At the PBEsol ΔSCF on r²SCAN+rVV10 geometries level, a C atom (bonded to 3 H and C; one of 4 alike) of intact adsorbed SiH3(NiPr2) on hydroxylated monoclinic HfO2(-111), with 2.3 terminal OH and 2.3 bridging OH per nm² (coverage 0.76 per nm²) (remark: not checked against measurements) shows a C 1s core-level shift with respect to C bound to 3 H and another C in gaseous SiH3(NiPr2) of -0.71 eV. At the r²SCAN ΔSCF on r²SCAN+rVV10 geometries level, a C atom (bonded to 3 H and O) of intact adsorbed SiMe3(OMe) on am-Al2O3 with a surface OH concentration of 7.2 per nm² (coverage 0.90 per nm²) (remark: not checked against measurements; one small patch, and a learned potential made the glass; the surface is metastable, as it has a lower form) shows a core-level C 1s binding-energy shift (relative to C bonded to 3 H and O in gaseous SiMe3(OMe)) of 0.03 eV, an initial-state part of the C 1s shift (relative to C bonded to 3 H and O in gaseous SiMe3(OMe)) of 1.07 eV and a final-state (screening) part of the C 1s shift (relative to C bonded to 3 H and O in gaseous SiMe3(OMe)) of -1.04 eV. At the RPBE ΔSCF on r²SCAN+rVV10 geometries level, a C atom (bonded to 2 H, C and Ru; one of 2 alike) of intact adsorbed tricarbonyl(2,3-dimethylbutadiene)ruthenium on Ru(0001)-(2×2) with 0.25 ML of O in hcp sites (coverage 0.99 per nm²) (remark: not checked against measurements; at best metastable, as a reacted form is lower) shows a core-level C 1s binding-energy shift (relative to C bonded to 2 H, C and Ru in gaseous Ru(dmbd)(CO)3, after adding the adsorbate-free surface's work function) of -0.99 eV. According to PBEsol ΔSCF on r²SCAN+rVV10 geometries, a C atom (bonded to 3 H and C) of intact adsorbed BuOH on dried amorphous SiO2 surface with strained, exposed Si and a free OH density of 1.4 nm⁻² (coverage 0.69 per nm²) (remark: not checked against measurements; one small patch, and a learned potential made the glass; the surface is metastable, as it has a lower form) has a core-level C 1s binding-energy shift (relative to C bonded to 3 H and C in gaseous BuOH) of 0.05 eV. At the r²SCAN ΔSCF on r²SCAN+rVV10 geometries level, a C atom (in C6H18N3Sn; bonded to 3 H and N; one of 6 alike) of reacted Sn(NMe2)4 (split into C6H18N3Sn (on Si) and C2H6N (on Si)) on hydrogen-passivated Si(100)-2×1 surface with a single H on every dimer atom (coverage 0.85 per nm²) (remark: not checked against measurements; other products may be lower) shows a C 1s BE shift vs. C bonded to 3 H and N in Sn(NMe2)4(g) of -0.90 eV, a C 1s core-electron binding-energy shift excluding final-state relaxation, relative to C coordinated by 3 H and N in gas-phase Sn(NMe₂)₄ of 0.26 eV and a final-state (screening) part of the C 1s shift (relative to C bonded to 3 H and N in gaseous Sn(NMe2)4) of -1.16 eV. According to RPBE ΔSCF on r²SCAN+rVV10 geometries, a C atom (in CH3; bonded to 3 H, and to 3 Mo of the surface) of reacted HfCp2Me2 (split into C11H13Hf (on Mo) and CH3 (on Mo)) on clean Mo(110) (coverage 0.89 per nm²) (remark: not checked against measurements; other products may be lower) has a core-level C 1s binding-energy shift (relative to C bonded to 3 H and Hf in gaseous HfCp2Me2, after adding the adsorbate-free surface's work function) of 0.38 eV. At the RPBE ΔSCF on r²SCAN+rVV10 geometries level, a C atom (bonded to 3 H and C; one of 2 alike) of intact adsorbed iPrOH on bare Ir(111) (coverage 0.98 per nm²) (remark: not checked against measurements) shows a core-level C 1s binding-energy shift (relative to C bonded to 3 H and C in gaseous iPrOH, after adding the adsorbate-free surface's work function) of -0.75 eV. At the PBEsol ΔSCF on r²SCAN geometries level, a pair made of a substitutional germanium atom and a carbon vacancy in C (Fd-3m) (charge -2, atom: C with 3 C at 1.51 to 1.53 Å and 1 Ge at 2.00 Å, 2.0 Å from the defect) (remark: such values missed their lab check) shows a ΔEB(C 1s) relative to the perfect crystal of -3.50 eV. According to PBEsol ΔSCF on r²SCAN+rVV10 geometries, a C atom (in C3H12HfN3; bonded to 3 H and N) of the adsorbed product of the step N-Hf(NH2)(NEtMe)2* + NH3 → N-Hf(NH2)2(NEtMe)* + HNEtMe (earlier: Hf(NEtMe)4 binds at N-H and loses NEtMe as HNEtMe, then NH3 replaces the grafted group's NEtMe with NH2, releasing HNEtMe) on β-Si3N4 (0001) facet functionalized with NH2 at 6.0/nm² and NH at 6.0/nm² (coverage 0.67 per nm²) (remark: not checked against measurements; the product may have lower forms) has a C 1s core-level shift relative to C bonded to 3 H and one N in gas-phase Hf(NEtMe)4 of -1.26 eV. At the RPBE ΔSCF on r²SCAN+rVV10 geometries level, a C atom (bonded to H, 2 C and Pt) of intact adsorbed Pt(MeCp)Me3 on clean TiN(100) (coverage 0.86 per nm²) (remark: not checked against measurements; partly dissociated, with a bond stretched by over 18%) shows a core-level C 1s binding-energy shift (relative to C bonded to H, 2 C and Pt in gaseous Pt(MeCp)Me3, 1.41, 1.43 and 2.33 Å from its heavy neighbours, after adding the adsorbate-free surface's work function) of -3.15 eV. According to HSE06 ΔSCF on r²SCAN+rVV10 geometries, a C atom (bonded to H, N and C; one of 2 alike) of intact adsorbed pyridine on clean AlN(10-10) (coverage 1.08 per nm²) (remark: not checked against measurements; less sure, as electrons probably drifted into a level that the hole pulls down) has a core-level C 1s binding-energy shift (relative to C bonded to H, N and C in gaseous pyridine) of -0.04 eV. At the r²SCAN ΔSCF level, C on O's site next to interstitial H in HfZrO4 (Pc) (polar orthorhombic phase, Hf and Zr in alternate (001) planes, charge -3, on the O site with 2 Hf at 2.13 to 2.25 Å and 2 Zr at 2.13 to 2.26 Å, atom: C with 2 Zr at 2.09 to 2.12 Å, 2 Hf at 2.10 to 2.15 Å and 3 O at 2.67 to 2.71 Å, part of the defect) (remark: such values missed their lab check) shows a C 1s binding energy minus that of carbon substituting for oxygen in charge state -2 of -0.01 eV, an initial-state component of the C 1s XPS chemical shift, referenced to carbon substituting for oxygen in the -2 charge state of -0.01 eV and a final-state component of the C 1s CLS (vs. C_O with q = -2) of 0.00 eV.